{"compound": "PbSnSe3", "system": "sheet, +1.2% uniaxial strain in its plane, at right angles to a shortest lattice vector", "method": "rev-vdW-DF2", "average nearest-neighbor distance [Å]": 2.793, "height difference Δz between the highest and lowest atoms [Å]": 7.197, "minimum distance from Se to its nearest neighbors [Å]": 2.772, "longest Se–neighbour distance in the first coordination sphere [Å]": 2.830, "in-plane transverse strain [%]": -0.221}
{"compound": "ordered Si0.5Ge0.25Sn0.25", "space_group": "Pmm2", "system": "uniaxial strain ε = +1% along [001]", "method": "PBE0", "remark": "doubtful: the step to a band edge, which was taken from another method's bands, may not hold here", "calculated lowest direct band-gap energy E_dir [eV]": 1.583}